Task: estimate the r2SCAN result for a neutral vanadium-site vacancy in Mg$_{2}$V$_{2}$O$_{7}$ in C2/c (44-atom supercell).
Answer: theoretical widest gap near the Fermi level 1.374 eV and theoretical gap between filled and empty levels 1.374 eV

Task: estimate the HSE12s result for TiGeO4 in C2/m.
Answer: theoretical band gap 4.91 eV

Task: estimate the r2SCAN result for the (001) surface of Ca3InN3 in Cmcm (12.5 Å film).
Answer: ionization energy 3.60 eV

Task: estimate the r2SCAN+rVV10 result for tin at the aluminum position in InAlTe$_{3}$ in R3m (substituted fraction x = 1/7).
Answer: substitution energy 0.14 eV

Task: estimate the r2SCAN result for the (001) surface of Ir8Rh2Co in C2/m (5.8 Å film).
Answer: density of states within about 0.2 eV of the Fermi level 1.299 states/eV per atom, spin polarisation near the Fermi level -6.12 % and largest spin moment on one atom 2.162 μB

Task: estimate the PBEsol result for NbPdSi in P$\bar{6}$2m.
Answer: bulk modulus 212 GPa

Task: estimate the PET-OMat-S (machine-learned potential) result for Ta$_{3}$Nb$_{4}$Rh in P4/mmm.
Answer: lowest optical phonon at the zone centre (negative if imaginary) 44.99 cm⁻¹

Q: What does PBEsol give for the (100) surface of RbCuO$_{2}$ in Cmcm (9.7 Å slab)?
A: The electron affinity is 2.99 eV.

Task: estimate the PBEsol result for the (010) surface of Y$_{6}$P$_{5}$As in C2/m (6.0 Å slab).
Answer: surface energy 1.75 J/m2

Task: estimate the MACE-MPA-0 (machine-learned potential) result for the (010) surface of ordered GaP$_{0.6}$As$_{0.4}$ in Cm (7.8 Å slab).
Answer: surface energy 0.65 J/m2

Q: What does revTPSS give for a neutral Ag vacancy (site 2 of 2) in AgSAsO in P21 (32-atom cell, from the pure elements) (remark: doubtful: it includes the strain energy of another functional's geometry)?
A: The formation energy is 0.58 eV.

Task: estimate the r2SCAN+SOC result for nitrogen at the carbon position (site 2 of 6) in Al$_{4}$Hf$_{2}$ZrC$_{6}$ in R3m (substituted fraction x = 1/24) (remark: doubtful: it includes the strain energy of another functional's geometry).
Answer: substitution energy -3.36 eV

Task: estimate the rMS-RPBEl result for bismuth at the magnesium position (site 1 of 3) in Mg$_{3}$CdZn$_{2}$S$_{6}$ in Cm (substituted fraction x = 1/9).
Answer: theoretical widest gap near the Fermi level 1.341 eV and theoretical gap between filled and empty levels 0.673 eV

Task: estimate the LDA result for Mg$_{3}$Zr$_{4}$ in I4/mmm.
Answer: theoretical band gap 0.00 eV

Q: What does r2SCAN give for Al substituting for Ga in CaRh2GaSi in I4mm (1 in 5)?
A: The lattice constant a is 4.158 Å, the lattice constant c is 10.06 Å, the mean distance from the doped site to its 5 nearest neighbours is 2.481 Å and the change in volume per atom is 0.124 %.

Q: What does PBEsol give for Ti$_{2}$NbPt$_{3}$ in Imma?
A: The formation energy is -0.85 eV/atom.

Q: What does N12-SX give for Mn$_{2}$SnS$_{4}$ in Cmmm?
A: The theoretical widest gap near the Fermi level is 1.145 eV, the theoretical gap between filled and empty levels is 1.145 eV and the largest spin moment on one atom is 4.316 μB.

Task: estimate the r2SCAN result for the (100) surface of Sr6MgAg in I4/mmm (11.4 Å film).
Answer: surface energy 0.40 J/m2

Q: What does HISS give for a sheet of GeSbTe$_{3}$ in R$\bar{3}$ (number of layers: 2)?
A: The ionization energy is 5.17 eV.

Task: estimate the HISS+SOC result for Cd$_{2}$SePo in I$\bar{4}$2d.
Answer: volume 33.0 Å³/atom

Task: estimate the r2SCAN+rVV10 result for NiGa$_{5}$ in I4/mcm (remark: doubtful).
Answer: density of states within about 0.4 eV of the Fermi level 0.229 states/eV per atom

Q: What does LDA give for BaIrIn$_{2}$ in Cmcm?
A: The density of states within about 0.2 eV of the Fermi level is 0.524 states/eV per atom.

Task: estimate the PBEsol result for Pb substituting for Al (next to 6 Al, 2 Cu and 6 Ni) in CoNi3Cu2Al6 in Amm2 (1 in 12).
Answer: substitution energy 2.72 eV

Q: What does HISS give for the (010) surface of Pb$_{4}$SnSe$_{2}$Te$_{3}$ in Imm2 (12.6 Å slab) (remark: doubtful: the k-points may have missed a band edge, or a crossing of bands)?
A: The theoretical band gap is 1.51 eV.

Q: What does r2SCAN give for phosphorus at the selenium position (next to 4 Zn) in ordered Mg$_{0.5}$Zn$_{0.5}$S$_{0.5}$Se$_{0.5}$ in Cm (doped with 11.1% phosphorus)?
A: The lattice constant a is 14.81 Å, the lattice constant b is 3.978 Å, the lattice constant c is 9.555 Å, the mean distance from the doped site to its 4 nearest neighbours is 2.352 Å and the change in volume per atom is -0.673 %.

Q: What does PBEsol give for a (100) film of Ru2Co3 (about 11 Å thick ({211} on the underlying cubic axes), with Fe for the outermost Ru) (remark: doubtful)?
A: The work function is 4.54 eV.

Q: What does r2SCAN+rVV10 give for rhodium at the chromium position in L12 CrPt$_{3}$ (substituted fraction x = 1/8) (remark: doubtful)?
A: The substitution energy is 1.49 eV.

Q: What does r2SCAN give for MoIr4Cu3Al4 in C2?
A: The formation energy is -0.34 eV/atom.

Task: estimate the PBEsol result for Hf9In2Ga25 in Imm2 (middle pair).
Answer: density of states within about 0.4 eV of the Fermi level 0.276 states/eV per atom and interaction energy of the pair (negative for attraction) -0.053 eV

Task: estimate the r2SCAN+rVV10 result for NbW$_{3}$S$_{5}$Te$_{3}$ in P3m1.
Answer: lattice constant a 3.339 Å and lattice constant c 26.07 Å

Task: estimate the HSE06 result for a sheet of Pt$_{3}$TeS$_{2}$Se$_{3}$.
Answer: theoretical widest gap near the Fermi level 1.926 eV and theoretical gap between filled and empty levels 1.926 eV

Task: estimate the SOGGA result for a neutral platinum-site vacancy in CaPdPtGe$_{2}$ in I$\bar{4}$m2 (25-atom supercell).
Answer: density of states within about 0.4 eV of the Fermi level 0.492 states/eV per atom